Simulation summary

formula, system, theory, "d_min(C–Ir), adsorbate C to surface Ir [Å]", "d_min(O–Ir), adsorbate O to surface Ir [Å]", d(C–H) in the adsorbate [Å], d(C–O) in the adsorbate [Å], d(O–H) in the adsorbate [Å]
CH2OH adsorbed on Ir(111) precovered with 2.5 Me-amd per nm², "1.61 nm² cell, Me-amd: N,N'-dimethylacetamidinate", rev-vdW-DF2, 2.09, 2.28, 1.10, 1.48, 0.99